At the r²SCAN level, Rh$_{2}$LaB$_{2}$N (I4/mmm, tetragonal) shows a density of states within about 0.4 eV of the Fermi energy of 0.166 states/eV per atom. According to HSE06+D3(BJ), a Br atom occupying a F lattice site (site 6 of 6) in ZnAs$_{2}$F$_{12}$ (P-1, triclinic) (1 in 36) (remark: doubtful: it includes the strain energy of another functional's geometry) has a ΔE$_{sub}$ of 2.59 eV. At the PBEsol level, the PbGaIO$_{6}$(11-20) surface (P312, trigonal) (7.8 Å film) shows an ionisation energy of 7.08 eV. At the r²SCAN level, SnIrSe (P2$_{1}$/c, monoclinic) shows an a-axis length of 6.439 Å, a cell length b of 6.377 Å and a unit cell dimension c of 6.472 Å.